Calculated properties

When the reaction C6H6N* + H2O → aniline + OH* at a full inhibitor layer of aniline (bound by aniline + OH* → C6H6N* + H2O; 4.5 per nm²) on OH-terminated amorphous Al2O3 (7.2 OH nm⁻²) (1.11 nm² supercell) is calculated with r2SCAN+rVV10 (remark: this method missed its lab check on layers' densities and losses; one patch of a glass that a learned potential made; the slab has a lower form), the reaction energy with the products still adsorbed, referenced to the separated reactants is -0.68 eV, the reaction energy including product desorption, relative to the separated reactants is -0.20 eV and the gaseous product desorption energy is 0.48 eV. We ran r²SCAN on a Ga atom (bonded to 5 O; 2.67 Å from the defect) at interstitial H (charge -1; as a hydroxyl; nearest metals Ga at 2.4 Å, Ga at 2.5 Å, In at 2.6 Å, Ga at 2.7 Å and In at 2.9 Å) in amorphous In-Ga-Zn oxide (In:Ga:Zn = 1:4:1) (remark: not checked against measurements; a learned potential made the glass; metals trap two of the electrons, and in HSE06 such forms are almost never as stable as charge +1; includes a lasting rearrangement of the glass; without the cell's charged background, about 0.2 eV higher per unit of positive charge; with the core hole its sign may differ) and found that its initial-state Ga 1s binding energy relative to the average for gallium in the defect-free film is 0.52 eV and its ΔEB(Ga 1s, initial state) with respect to the same site in the defect-free cell is 0.42 eV. When the model's 26 N atoms bonded to five Ta in the electrode in a stack of amorphous Al2O3 between TaN(001) electrodes with 4.8 more O per nm² is calculated with PBEsol on r2SCAN geometries (remark: atoms' shifts narrowly missed their lab check; one small model of the interface; the stack has a lower, rebuilt form), the mean initial-state N 1s CLS relative to the average BE in the electrode interior is -0.54 eV, the minimum N 1s initial-state CLS with respect to the average line position in the electrode interior is -0.80 eV and the maximum initial-state N 1s core-level shift relative to the mean line inside the electrode is -0.17 eV. We ran r2SCAN+rVV10 on polar Pca2₁ orthorhombic Hf0.5Zr0.5O2 ((011) layer biaxially strained by -2%, one Hf16Zr16O64 quasirandom cell, no configurational averaging) and found that its effective CN of Hf is 6.8, its mean bond length around Hf is 2.120 Å, its effective CN of Zr is 6.8, its mean bond length around Zr is 2.133 Å, its effective CN of O is 3.4 and its mean bond length around O is 2.125 Å. We ran LAK ΔSCF on r2SCAN geometries on an In atom (with a share of the trapped electrons; neighbours O at 2.10, 2.12, 2.18 and 2.30 Å; nearest metal In at 2.87 Å; 5.38 Å from the defect) at interstitial H (charge -1; as a hydroxyl; nearest metals In at 2.6 Å, In at 2.7 Å, In at 3.0 Å, In at 3.1 Å and In at 3.2 Å) in amorphous In2O3 (remark: not checked against measurements; a learned potential made the glass; it may ionize in a larger cell; metals trap two of the electrons, and in HSE06 such forms are almost never as stable as charge +1; includes a lasting rearrangement of the glass; without the cell's charged background, about 0.2 eV higher per unit of positive charge) and found that its indium 3d core-level binding energy minus its mean value in the film without defects is -0.40 eV. When C2H2 on the bare TiN(100) surface (intact molecule, surface coverage 0.86 nm^-2) is calculated with r2SCAN+rVV10 (remark: some Bader basins are ill defined), the net charge of the adsorbed species by Bader partitioning is -0.98 e. We ran RPBE on rescaled r2SCAN geometries on a freestanding (100) thin film (t = 1.86 nm) of NiAl in Pm-3m (13-atomic-layer slab, Al termination on both surfaces, 300 K, current ∥ [011]) (remark: not checked against measurements) and found that its width-normalized ballistic conductance is 24.6 G₀/nm, its ballistic conductance normalised to cross-sectional area is 1.00 ×10¹⁵ S/m², its per-area ballistic conductance ratio (G/A)/(G/A)_bulk is 1.01 and its σ/σ_bulk (same constant τ) is 0.964. We ran HSE06-D3(BJ)//r2SCAN+rVV10 on the reaction O-Hf(C5H5)(NMe2)2* + MeOH → O-Hf(C5H5)(NMe2)(OMe)* + HNMe2 (co-reactant's ligand exchange; following O-H* + HfCp(NMe2)3 → O-Hf(C5H5)(NMe2)2* + HNMe2; the grafted Hf is bonded to one O of the surface) on silanol-terminated SiO2(101) in the α-cristobalite structure, αOH = 4.9 OH/nm² (single silanols only) (1.63 nm² surface cell) (remark: r2SCAN+rVV10 missed its lab check on barriers; a higher saddle may lie on the way; a lower path may exist; the saddle covers only part of the step) and found that its activation energy from the adsorbed state is 0.59 eV, its transition-state energy relative to the separated reactants is -0.23 eV and its reverse barrier from the adsorbed products is 0.37 eV. We ran r2SCAN-D4//ωB97X-D3(BJ) on gas-phase OH⁺ formation via e⁻ + Lu(OH)3 → Lu(OH)2 + OH⁺ + 2e⁻ (remark: not checked against measurements) and found that its 0 K thermochemical threshold energy is 18.02 eV. We ran HSE06 on r2SCAN geometries on a Ga atom (bonded to 4 O; 4.00 Å from the defect) at an O vacancy holding one H (charge -1; as H on metal; the missing O was bonded to 2 In and 1 Ga; nearest metals In at 1.4 Å, In at 1.8 Å, Ga at 2.3 Å, Zn at 3.4 Å and Zn at 3.4 Å) in amorphous 1:3:2 indium-gallium-zinc oxide (remark: such values missed their lab check; a learned potential made the glass; metals trap two of the electrons, and in HSE06 such forms are almost never as stable as charge +1) and found that its ⁷¹Ga NMR quadrupolar coupling parameter C_Q is 16.2 MHz. We ran r2SCAN ΔSCF on r2SCAN+rVV10 geometries on a C atom (bonded to 3 H and Ga) of intact adsorbed GaMe on bare Cu(111) surface (θ = 1.14 nm⁻²) (remark: not checked against measurements) and found that its initial-state part of the C 1s shift (relative to C bonded to 3 H and Ga in gaseous GaMe, after adding the adsorbate-free surface's work function) is 1.49 eV. When the gas-phase dissociation InCl3(PH3)⁺ (in loosely held pieces) → InCl3⁺ + PH3 is calculated with ωB97M-V//ωB97X-D3(BJ) (remark: not checked against measurements; DFT may falsely share the charge between the ion's pieces), the dissociation energy (T = 0 K) is 2.02 eV.